Formula, System, Theory, Combined contribution of all aluminum atoms to the net spin magnetisation [electrons], Combined contribution of all lithium atoms to the net spin magnetisation [electrons], Combined contribution of all nitrogen atoms to the net spin magnetisation [electrons], Combined contribution of all scandium atoms to the net spin magnetisation [electrons]
AlN, "defect pair of Li incorporated on the Al sublattice and Sc incorporated on the Al sublattice, q = -1, S = 1/2, approximate Cs symmetry", DD-PBE0 on HSE06 geometries, 0.00, 0.02, 0.98, 0.00